DFT results

* C on O's site near the interface of amorphous SiO2 on amorphous InGaZnO4 (model 2), 1.7 Å into the amorphous SiO2 from interface 1: TASK (remark: one site in one model; a metastable level in HSE06; includes a wider rearrangement of the stack; the same calculation in HSE06 missed its lab check) thermodynamic charge-state transition energy (+2/+1) measured from the valence band top of amorphous InGaZnO4 1.00 eV
* interstitial O near the interface of amorphous HfO2 on amorphous InGaZnO4, 3.9 Å into the amorphous HfO2 from interface 1, bonded to 3 Hf + 1 O at charge +2, bonded to 3 Hf at charge -2: HSE06 (remark: one site in one model; a metastable level; includes a wider rearrangement of the stack; the defect moves or rebonds away from this site; not converged with the cell's size; this method missed its lab check) thermodynamic charge-state transition energy (0/-2) measured from the valence band top of amorphous InGaZnO4 1.84 eV
* N on O's site near the interface of amorphous Al2O3 on amorphous InGaZnO4, 6.5 Å into the amorphous InGaZnO4 from interface 1: HISS (remark: one site in one model; includes a wider rearrangement of the stack; a lower state of another sort isn't counted; an unsure charge correction; its depth differs with its charge; the same calculation in HSE06 missed its lab check) thermodynamic charge-state transition energy (+7/+5) measured from the valence band top of amorphous InGaZnO4 1.72 eV, thermodynamic charge-state transition energy (+5/+3) measured from the valence band top of amorphous InGaZnO4 2.29 eV